Simulation summary

At the rev-vdW-DF2 level, the reaction Ru(Me-amd)2(CO)2* → Ru(Me-amd)2(CO)* + CO* on Al-terminated RuAl(100) precovered with 13.6 H per nm² (1.61 nm² cell, Me-amd: N,N'-dimethylacetamidinate) (remark: this method missed its lab check on clean surfaces' barriers; the barrier may be far too high, as the path may not begin at the reactant's lowest pose; the saddle is mainly another motion than the bond's breaking) shows a forward barrier Ea,fwd, referenced to the adsorbed reactant of 1.47 eV, a transition-state energy relative to the gas-phase reactant of -2.07 eV and a ΔΔE_TS (covered − clean, each vs. gas phase) of -0.81 eV.
At the RPBE//rev-vdW-DF2 level, the reaction Me-amd* → CH3CNCH3* + CH3N* on Al/Cu-terminated η2-CuAl(001) (axes b < c < a) (Me-amd: N,N'-dimethylacetamidinate) (remark: a much lower path may exist) shows a forward barrier Ea,fwd, referenced to the adsorbed reactant of 1.55 eV.
At the optB88-vdW//rev-vdW-DF2 level, the reaction Ru(dmpd)2* → Ru(CH3C(CH)CHC(CH2)CH3)(dmpd)* + H* on Ru(10-15) precovered with 5.9 CO per nm² (1.69 nm² cell, dmpd: 2,4-dimethylpentadienyl) (remark: the same calculation in rev-vdW-DF2 missed its lab check on clean surfaces' barriers) shows a forward barrier Ea,fwd, referenced to the adsorbed reactant of 0.05 eV.
At the r²SCAN+rVV10//rev-vdW-DF2 level, the reaction CH2CCH2* → CH2CCH* + H* on Hf/N-terminated HfN(100) (remark: the same calculation in rev-vdW-DF2 missed its lab check) shows a forward barrier Ea,fwd, referenced to the adsorbed reactant of 1.23 eV and a transition-state energy relative to the gas-phase reactant of -1.27 eV.
According to rev-vdW-DF2, the reaction OH* → H* + O* on Si-terminated Mo3Si(110) precovered with 11.8 O per nm² (slab cell with a surface area of 1.35 nm²) (remark: this method missed its lab check on clean surfaces' barriers; the surface itself rearranges; the layer has a lower arrangement that the search missed; the layer rearranges into a higher form than its reference, and a lower one may exist) has a forward barrier Ea,fwd, referenced to the adsorbed reactant of 1.43 eV.
At the r²SCAN+rVV10//rev-vdW-DF2 level, Cl loss from SiCl4* to give SiCl3* and Cl* on the Si-terminated (10-12) facet of NbSi2 already carrying 13.7 Si adatoms per nm² (slab cell with a surface area of 1.53 nm²) (remark: the same calculation in rev-vdW-DF2 missed its lab check on clean surfaces' barriers; the layer has a lower arrangement that the search missed) shows a forward barrier Ea,fwd, referenced to the adsorbed reactant of 0.46 eV and a transition-state energy relative to the gas-phase reactant of 0.01 eV.
According to optB88-vdW//rev-vdW-DF2, the reaction SiCl4* → SiCl3* + Cl* on Si-terminated CoSi2(111) precovered with 3.4 acac per nm² (1.49 nm² cell, acac: acetylacetonate) (remark: the same calculation in rev-vdW-DF2 missed its lab check on clean surfaces' barriers; the surface itself rearranges; the layer rearranges into a lower form than its reference; the layer has a lower arrangement that the search missed; the barrier may be too high, as the path starts above the reactants' lowest state; counts from the reactant's rearranged layer; the top may be too high, as its layer is in a higher form than the reactant's; the barrier may be too low, as DFT didn't follow the whole path) has a forward barrier Ea,fwd, referenced to the adsorbed reactant of 0.60 eV.
At the rev-vdW-DF2 level, the reaction Al(CH3)2Cl* → Al(CH3)Cl* + CH3* on Al/Ni-terminated NiAl(110) precovered with 3.0 Me-amd per nm² (1.64 nm² cell, Me-amd: N,N'-dimethylacetamidinate) (remark: this method missed its lab check on clean surfaces' barriers) shows a forward barrier Ea,fwd, referenced to the adsorbed reactant of 0.77 eV.